Calculated properties

According to DFT-r2SCAN, cubic CaScZn4 (F-43m) has a states at the Fermi level per eV per atom of its element (Ca 3d) of 0.49, a states at the Fermi level per eV per atom of its element (Sc 3d) of 1.08 and a states at the Fermi level per eV per atom of its element (Zn 3d) of 0.010.

At the r²SCAN+rVV10 level, monoclinic In2LaSnTe4 (P2/m) shows a states at the Fermi level per eV per atom of its element (Te 5s) of 0.025 and a states at the Fermi level per eV per atom of its element (Te 5p) of 0.39.

According to DFT-r2SCAN, tetragonal AgNb3Pd (I4mm) has a states at the Fermi level per eV per atom of its element (Nb 4d) of 0.69, a states at the Fermi level per eV per atom of its element (Pd 4d) of 0.19 and a states at the Fermi level per eV per atom of its element (Ag 4d) of 0.060.

At the DFT-r2SCAN level, cubic GaMgNi2 (Fm-3m) shows a states at the Fermi level per eV per atom of its element (Ni 3d) of 0.73, a states at the Fermi level per eV per atom of its element (Ga 4s) of 0.059 and a states at the Fermi level per eV per atom of its element (Ga 4p) of 0.45.

According to r²SCAN+rVV10, PbSn2As2 (R-3m) has a states at the Fermi level per eV per atom of its element (Pb 6s) of 0.020, a states at the Fermi level per eV per atom of its element (Pb 6p) of 0.34, a states at the Fermi level per eV per atom of its element (Sn 5s) of 0.079, a states at the Fermi level per eV per atom of its element (Sn 5p) of 0.18, a states at the Fermi level per eV per atom of its element (As 4s) of 0.043 and a states at the Fermi level per eV per atom of its element (As 4p) of 0.14.

According to DFT-r2SCAN, NiAs-type CuSn has a states at the Fermi level per eV per atom of its element (Cu 3d) of 0.091, a states at the Fermi level per eV per atom of its element (Sn 5s) of 0.088 and a states at the Fermi level per eV per atom of its element (Sn 5p) of 0.37.

According to DFT-r2SCAN, tetragonal GaNi5Zn2 (I4/mmm) has a states at the Fermi level per eV per atom of its element (Ni 3d) of 0.66, a states at the Fermi level per eV per atom of its element (Zn 3d) of 0.015, a states at the Fermi level per eV per atom of its element (Ga 4s) of 0.038 and a states at the Fermi level per eV per atom of its element (Ga 4p) of 0.27.

At the DFT-r2SCAN level, cubic BCRu6Sc2 (Fm-3m) shows a states at the Fermi level per eV per atom of its element (Sc 3d) of 0.67, a states at the Fermi level per eV per atom of its element (Ru 4d) of 1.03, a states at the Fermi level per eV per atom of its element (B 2p) of 0.20 and a states at the Fermi level per eV per atom of its element (C 2p) of 0.14.

According to DFT-r2SCAN, monoclinic Bi2IrO8Pd (P2/m) has a states at the Fermi level per eV per atom of its element (Bi 6s) of 0.18, a states at the Fermi level per eV per atom of its element (Bi 6p) of 0.040, a states at the Fermi level per eV per atom of its element (Pd 4d) of 0.44, a states at the Fermi level per eV per atom of its element (Ir 5d) of 0.34 and a states at the Fermi level per eV per atom of its element (O 2p) of 0.20.

At the DFT-r2SCAN level, tetragonal Nb2PtTi (P42/mmc) shows a states at the Fermi level per eV per atom of its element (Ti 3d) of 0.73, a states at the Fermi level per eV per atom of its element (Nb 4d) of 0.63 and a states at the Fermi level per eV per atom of its element (Pt 5d) of 0.26.

At the DFT-r2SCAN level, orthorhombic InMg2Pt3 (Cmmm) shows a states at the Fermi level per eV per atom of its element (Pt 5d) of 0.13, a states at the Fermi level per eV per atom of its element (In 5s) of 0.072 and a states at the Fermi level per eV per atom of its element (In 5p) of 0.30.

According to DFT-r2SCAN, CaV2Ir2 (I4/mmm) has a states at the Fermi level per eV per atom of its element (Ca 3d) of 0.26, a states at the Fermi level per eV per atom of its element (V 3d) of 0.82 and a states at the Fermi level per eV per atom of its element (Ir 5d) of 0.20.

According to r²SCAN+rVV10, monoclinic InSe6Tl3U2 (C2/m) has a states at the Fermi level per eV per atom of its element (Tl 6s) of 0.005, a states at the Fermi level per eV per atom of its element (Tl 6p) of 0.089, a states at the Fermi level per eV per atom of its element (In 5s) of 0.48, a states at the Fermi level per eV per atom of its element (In 5p) of 0.017, a states at the Fermi level per eV per atom of its element (U 6d) of 0.25 and a states at the Fermi level per eV per atom of its element (U 5f) of 0.73.

According to DFT-r2SCAN, tetragonal Nb8Zn (I4/mmm) has a states at the Fermi level per eV per atom of its element (Nb 4d) of 0.90 and a states at the Fermi level per eV per atom of its element (Zn 3d) of 0.026.

At the DFT-r2SCAN level, cubic P3Ti4 (I-43d) shows a states at the Fermi level per eV per atom of its element (Ti 3d) of 0.93 and a states at the Fermi level per eV per atom of its element (P 3p) of 0.11.

At the DFT-r2SCAN level, tetragonal Au5CaSr4 (P4/mmm) shows a states at the Fermi level per eV per atom of its element (Sr 4d) of 0.84, a states at the Fermi level per eV per atom of its element (Ca 3d) of 0.65 and a states at the Fermi level per eV per atom of its element (Au 5d) of 0.048.